Computed values

crystal  system  theory  remark  ionization potential [eV]
SnSSe  atomically thin sheet, +1.6% biaxial strain in its plane  PBE+rVV10L  doubtful  6.5
BiSb5Se9  atomically thin sheet, +2.4% uniaxial strain in its plane, at right angles to a shortest lattice vector  PBEsol  -  5.5
MgSn3O4  sheet  PBEsol+U  doubtful  5.4
ordered W0.5Mo0.5Te2  atomically thin sheet  MS2  -  4.9
GeBi2SeTe3  atomically thin sheet  rev-vdW-DF2  doubtful  6.0
ordered GeS0.5Se0.5  atomically thin sheet, +2% uniaxial strain in its plane, at right angles to a shortest lattice vector  PBE  -  5.0
SbAlSe2Te  sheet, on the lattice of SbScSe2Te  HSE06  doubtful  5.4
GeGaSbTe4  sheet, +1.2% biaxial strain in its plane  PBEsol  doubtful  4.4
CdCoBr4  sheet, +2% biaxial strain in its plane  PBEsol  -  6.2
In2Ga4Se3S3  atomically thin sheet, +3% uniaxial strain along a shortest lattice vector  PBE  doubtful  5.9
W2MoS4Se2  atomically thin sheet  MS2  doubtful  6.0
BiSbSe2Te  atomically thin sheet, -1% biaxial strain in its plane  PBE0@PBE  -  6.2
indium telluride InTe  atomically thin sheet  PBEsol+D3(BJ)  -  5.5
ordered Sn0.75Ge0.25S0.25Se1.75  atomically thin sheet, +1% biaxial strain in its plane  SCAN  doubtful  6.3
lead bromide PbBr2  atomically thin sheet  r²SCAN  -  7.3
ZrNBr  atomically thin sheet, +2% biaxial strain in its plane  r2SCAN+rVV10  -  6.8
GeSe  atomically thin sheet, +2.4% uniaxial strain along a shortest lattice vector  HSE06@PBE  -  4.6
platinum sulfide PtS2  atomically thin sheet, +4.8% biaxial strain in its plane  PBE  -  6.2
BiSb5Te9  sheet, +2% uniaxial strain along a shortest lattice vector  PBE+D3(BJ)  -  5.1
tin oxide SnO  atomically thin sheet, +2.4% uniaxial strain in its plane, at right angles to a shortest lattice vector, other dimensions held  PBEsol  -  5.4
cadmium tin oxide CdSn3O4  atomically thin sheet  PBEsol  doubtful  4.5
GeSb2SeTe3  atomically thin sheet, +1% uniaxial strain along a shortest lattice vector, other dimensions held  HSE06  doubtful: the step to a band edge, which was taken from another method's bands, may not hold here  5.3
ZrSSe  atomically thin sheet  r²SCAN  doubtful  6.2
ordered W0.5Mo0.5S2  atomically thin sheet  MS2  -  6.0
GeSb2Se4  atomically thin sheet  LDA  doubtful  5.0
MoSeTe  atomically thin sheet, +1% biaxial strain in its plane  PBE  doubtful  5.6
Li4OI2  sheet, +0.75% biaxial strain in its plane  LDA  -  6.4
CaHCl  atomically thin sheet  r2SCAN+D3(BJ)-ATM+SOC  -  6.7
HfSeTe  atomically thin sheet, +1.5% biaxial strain in its plane  HSE06  -  5.0
ordered W0.75Mo0.25S2  atomically thin sheet  HSE06@PBE  -  5.9
ScSb3Se2Te4  sheet, +1.2% uniaxial strain in its plane, at right angles to a shortest lattice vector  PBE  doubtful  4.9
GeS  atomically thin sheet, +1.2% biaxial strain in its plane  revPBE  -  5.1